[GFN1-xTB (tight binding)] Ge3Si [P2_1/m, no. 11]: theoretical band-gap energy = 0.00 eV
[HSE12] antifluorite K2ReCl6 [Fm-3m] (remark: not the ground state): theoretical band-gap energy = 3.30 eV
[PBEsol] Cs2La2TeSe3 [P3m1, no. 156], +3% biaxial strain in the (11-20) plane: theoretical band-gap energy = 1.45 eV
[LDA] SrPbMo2O8 [I-4, no. 82]: theoretical band-gap energy = 3.21 eV